DFT results

| Compound | Space group | System | Method | Remark | ΔE vs. lowest-energy terrace site [eV] |
|---|---|---|---|---|---|
| rhodium | Fm-3m | atomic Cl_ads on the (111) face, stepped (332) slab, no reconstruction, step type: B (close-packed, triangular microfacet), terrace width: 12.3 Å, coverage: 1 Cl per 8.0 Å of step, site: step, bonded neighbors: 2 edge Rh | RPBE on rescaled PBEsol geometries | not checked against measurements | -0.31 |
| ruthenium aluminide | Pm-3m | atomic O_ads on the (110) face, unreconstructed vicinal (5 4 -1) surface, steps along [1-11], 10.9 Å terraces, one O per 10.3 Å of step, O at the step bonded to 1 step-edge Al, 1 terrace Al and 1 step-edge Ru | DFT (PBEsol) | not checked against measurements | 0.03 |
| titanium nitride | Fm-3m | atomic C_ads on the (100) face, bulk-terminated stepped (501) surface with steps along [010] and 10.5 Å wide terraces, C adsorbed at the terrace centre at one atom per 8.4 Å of step, bonded to 1 N and 1 Ti of the terrace | r²SCAN+rVV10 on rescaled PBEsol geometries | not checked against measurements; a single point with large forces left, so relaxing it would change the energy; the surface rearranges with the guest at the step, so a lower structure may exist | 0.01 |
| copper | Fm-3m | atomic Br_ads on the (100) face, unreconstructed vicinal (9 -1 1) surface, steps along [011], terrace width 11.4 Å, one Br per 7.6 Å of step length, Br at a step site, bound to 2 step-edge Cu | r²SCAN+rVV10 on rescaled PBEsol geometries | not checked against measurements | -0.03 |